DFT results

Calculations on V6AsP (space group F4132) with r2SCAN yield a bulk modulus of 216 GPa. Calculations on SrKSb (space group F4̄3m) with r2SCAN yield a bulk modulus of 23 GPa. With r2SCAN+U, we obtain for Mo₂Ac₂O₇ (space group I4₁/a) a bulk modulus of 173 GPa. Calculations on BaCsAs (space group F4̄3m) with r2SCAN yield a bulk modulus of 20 GPa. With r2SCAN+rVV10, we obtain for Bi₃Tl₄Li₈Sb (space group P3̄m1) a bulk modulus of 32 GPa. With r2SCAN, we obtain for Sm2MoMn2FeGe4 (space group P-4m2) a bulk modulus of 101 GPa. Calculations on NiBi₆Ca₅O₁₂Cl₆ (space group Amm2) with r2SCAN+rVV10 yield a bulk modulus of 51 GPa. Calculations on ZrCr₂O₄ (space group I4₁/a) with r2SCAN+U yield a bulk modulus of 204 GPa. Calculations on SrC₂ (space group R3̄m) with r2SCAN yield a bulk modulus of 58 GPa. Calculations on FeMn₃TiSc (space group C2/m) with r2SCAN yield a bulk modulus of 83 GPa. With r2SCAN, we obtain for Co₃B (space group I4̄) a bulk modulus of 251 GPa. With r2SCAN, we obtain for Nb₅CrO₄ (space group P4/mmm) a bulk modulus of 233 GPa. Calculations on AlGa₅As₆ (space group P6₃cm) with r2SCAN yield a bulk modulus of 73 GPa. Calculations on Li₂GeIrO₆ (space group P2/c) with r2SCAN yield a bulk modulus of 121 GPa. Calculations on NiAs-type CoSb (space group P6₃/mmc) with r2SCAN yield a bulk modulus of 112 GPa. With r2SCAN, we obtain for Fe₃VScY (space group P6₃mc) a bulk modulus of 87 GPa. Calculations on Mo₆TiTe₆ (space group C2/m) with r2SCAN+rVV10 yield a bulk modulus of 41 GPa. With r2SCAN, we obtain for CrNb₄C₄ (space group I4/m) a bulk modulus of 206 GPa. Calculations on Ga₆CoLa₂ (space group Fm3̄m) with r2SCAN yield a bulk modulus of 77 GPa. Calculations on MgSi₂CN₂ (space group Cc) with r2SCAN yield a bulk modulus of 202 GPa. With r2SCAN, we obtain for AlNbMn₂ (space group Fm3̄m) a bulk modulus of 101 GPa. With r2SCAN, we obtain for Fe4Co8Al3P (space group P4/mmm) a bulk modulus of 208 GPa. With r2SCAN, we obtain for VYSi (space group Pnma) a bulk modulus of 94 GPa. Calculations on RuMn₃Lu₂ (space group P6₃/mmc) with r2SCAN yield a bulk modulus of 82 GPa.